r2SCAN+rVV10 on rev-vdW-DF2 geometries gives an ordered monolayer of the alcohol C12H26O (R-OH → RO* + ½ H2, R = dodecyl) on clean Al(111) single-crystal surface (4.84 molecules per square nanometre, with 1 in the computational cell) (remark: not checked against measurements; a thicker slab binds a little more weakly) a reaction energy per molecule (from the uncoated surface and the gas, negative if favourable) of -1.98 eV.

r²SCAN gives a Ga atom (neighbours O at 1.92, 1.94 and 2.05 Å; H at 1.70 Å; nearest metal Ga at 2.54 Å; 1.7 Å from the defect) at an O vacancy holding one H (charge -1; as H on metal; the missing O was bonded to 2 In and 2 Ga; nearest metals Ga at 1.9 Å, In at 2.1 Å, In at 2.2 Å, Ga at 2.3 Å and Ga at 3.6 Å) in amorphous In-Ga oxide (In:Ga = 1:1) (remark: such values missed their lab check; a learned potential made the glass; metals trap two of the electrons, and in HSE06 such forms are almost never as stable as charge +1) a quadrupole coupling C_Q of ⁷¹Ga of 18.3 MHz and a field-gradient asymmetry η of 0.77.

GGA-PBEsol gives Sn_4 on ML 1T-PtSe2 (minimum-energy configuration found, non-reacted with the surface) (remark: the same calculation in r2SCAN+rVV10 missed its lab check) a binding energy per atom against isolated adatoms (positive if bound) of 0.85 eV, an energy to detach one atom as an isolated adatom of 1.34 eV and an energy to split into adsorbed clusters of 2 and 2 atoms of 1.84 eV.

GGA-PBEsol gives Nb at the Cu/TaN coincidence phase boundary, (111) plane of Cu against the Ta-terminated (0001) plane of WC-type TaN (areal solute density 1/0.66 nm⁻², commensurate 4:3 surface cells, θ = 30°, ε(TaN) = -0.6%, -0.6%) (remark: the same calculation in r2SCAN missed its lab check; an idealized interface, with no sites tried inside the TaN; the conductor would break within itself first) a Rice-Wang change in the work of separation per solute atom (negative if embrittling) (solute on the TaN fracture surface) of 0.87 eV.

r²SCAN gives a hydroxyl's O at an O vacancy holding two H (charge +2) in amorphous In-Zn-O with In:Zn = 1:5 (remark: such values missed their lab check; a learned potential made the glass; some sites include a lasting rearrangement of the glass) a size of the quadrupole coupling C_Q of ¹⁷O (mean over 6 sites) of 4.97 MHz, a size of the quadrupole coupling C_Q of ¹⁷O (lowest of 6 sites) of 3.39 MHz, a size of the quadrupole coupling C_Q of ¹⁷O (highest of 6 sites) of 7.09 MHz and a scatter (1σ) of the size of the quadrupole coupling C_Q of ¹⁷O (over 6 sites) of 1.22 MHz.

DD-PBE0 on HSE06 geometries gives a pair made of interstitial Cu and Zr at the Hf position in monoclinic hafnium(IV) oxide (charge +2, spin 1/2, about C1 symmetry, nucleus: O with 1 Cu at 1.91 Å, 2 Hf at 2.15 to 2.18 Å and 1 Zr at 2.23 Å, 1.91 Å from the atom with the most spin) an isotropic ¹⁷O hyperfine coupling a of -39.4 MHz, an axial ¹⁷O hyperfine coupling b (A∥ = a + 2b) of -16.7 MHz and a net spin on the atom (in its Voronoi cell) of 0.093 electrons.

CCSD(T)//ωB97X-D3(BJ) gives the gas-phase ligand exchange SiF4 + SiH(CH3)3 → SiHF3 + SiF(CH3)3 (remark: not checked against measurements) a reaction enthalpy at 298 K of -7.4 kJ/mol.

r2SCAN ΔSCF on r2SCAN+rVV10 geometries predicts that a surface Rh atom (bonded to 9 Rh, and to 2 C of the adsorbate; 0.1 Å above the adsorbate-free surface's top heavy atom) beside intact adsorbed HfCp(NMe2)3 on uncovered (111) face of rhodium (1.01 nm⁻² coverage) (remark: its lab check passed, but had no case like this; partly dissociated, with a bond stretched by over 18%) has a core-level Rh 3d5/2 binding energy (from the Fermi level, calibrated to one measured line) of 307.24 eV, a core-level Rh 3d5/2 binding-energy shift (relative to the substrate's own line) of 0.02 eV, an initial-state part of the Rh 3d5/2 shift (relative to the substrate's own line) of -0.26 eV and a final-state (screening) part of the Rh 3d5/2 shift (relative to the substrate's own line) of 0.28 eV.

r²SCAN gives Au at the Σ3 (112)[1-10] symmetric tilt grain boundary of bcc Mo (most compressed Mo substitutional site, solute coverage 1/0.73 nm⁻²) (remark: this method missed its lab check) a segregation energy from a substitutional site in bulk Mo (negative if bound) of -0.07 eV.

transition-state theory on ωB97M-V//r2SCAN+rVV10 gives the reaction AsH2C(CH3)3(g) + CH3* → AsHC(CH3)3* + CH4(g) (exchange with a surface group; the molecule's H atom bonds to the surface group's C atom, and the rest of the molecule stays on the surface) at a surface In atom on otherwise clean (110)-oriented InP surface (neighbouring P site occupied by H, cell area 1.47 nm²) (remark: not checked against measurements) a log10 of the rate constant of crossing the barrier in s⁻¹ (from the adsorbed state, 400 °C) of 2.8, a log10 of the rate constant of crossing the barrier in s⁻¹ (from the adsorbed state, 550 °C) of 4.5 and a log10 of the rate constant of crossing the barrier in s⁻¹ (from the adsorbed state, 700 °C) of 5.7.

r2SCAN molecular dynamics gives the recoil ejection of O from the surface of bare bixbyite In2O3(111) (highest-lying O (3 O-In bonds to the surface) kicked 25° from the outward normal at a random open azimuth, 1.78 nm² in-plane cell, 0 K) (remark: not checked against measurements; not converged with the k-mesh; from the kinematics of one elastic head-on hit from behind, so not a sputtering threshold) a minimum He ion energy to give the threshold recoil of 10.7 eV, a minimum Ne ion energy to give the threshold recoil of 6.92 eV, a minimum Ar ion energy to give the threshold recoil of 8.36 eV, a minimum Kr ion energy to give the threshold recoil of 12.7 eV, a minimum Xe ion energy to give the threshold recoil of 17.6 eV and a minimum electron energy to give the threshold recoil of 47.6 keV.

DD-PBE0 on HSE06 geometries gives a pair made of interstitial H and vanadium at the Si position in 4H-carborundum (4H polytype, charge -2, spin 1, on the quasi-cubic site of Si, about Cs symmetry, nucleus: C with 3 Si at 1.82 to 1.84 Å and 1 V at 2.07 Å, 2.07 Å from the atom with the most spin) an isotropic ¹³C hyperfine coupling a of -11.7 MHz, an axial ¹³C hyperfine coupling b (A∥ = a + 2b) of 0.36 MHz and a net spin on the atom (in its Voronoi cell) of 0.001 electrons.

RPBE//rev-vdW-DF2 predicts that the reaction Ni(CH3N(CH2)CH2CH(CH3)O)(dmap)* → Ni(dmap)* + CH3N(CH2)CH2CH(CH3)O* on Ni(111) (dmap: 1-dimethylamino-2-propoxide) (remark: the barrier may be too low, as DFT didn't follow the whole path) has an activation barrier from the adsorbed reactant of 0.65 eV.

PW6B95-D3(BJ)//ωB97X-D3(BJ) gives an intermediate of the gas-phase ligand exchange Hf(N(CH3)2)4 + SiH2Cl2 → Hf(N(CH3)2)3Cl + SiH2ClN(CH3)2 (singlet state, old and new bonds both present) (remark: not checked against measurements) an enthalpy at 298 K relative to the separated reactants of -59.9 kJ/mol.

r²SCAN predicts that an O atom (bonded to 1 In and 3 Zn; 3.05 Å from the defect) at an O vacancy holding two H (charge 0; as two H on metals; the missing O was bonded to 4 Zn; nearest metals Zn at 1.8 Å, Zn at 2.1 Å, Zn at 2.4 Å, Zn at 2.8 Å and Ga at 3.4 Å) in In-Ga-Zn oxide (amorphous, 1:3:6 metal atomic ratio) (remark: such values missed their lab check; a learned potential made the glass) has a quadrupole coupling C_Q of ¹⁷O of -1.66 MHz and a field-gradient asymmetry η of 0.72.

r²SCAN predicts that a pair made of interstitial F and O at the N position in hexagonal gallium mononitride (charge 0, Cs symmetry, local vibrational mode: the 3rd highest of 5, mainly a stretch of Ga-F, in a phonon gap) has a share of the mode's kinetic energy (on the defect's F) of 0.63, a share of the mode's kinetic energy (on a Ga 1.91 Å from the defect's F) of 0.07, a share of the mode's kinetic energy (on the defect's O) of 0.04, a share of the mode's kinetic energy (on an N 2.35 Å from the defect's F, the higher in share of 2 such) of 0.03, a share of the mode's kinetic energy (on an N 2.35 Å from the defect's F, the lower in share of 2 such) of 0.03 and an angle of the motion from the c axis (for the defect's F) of 54 degrees.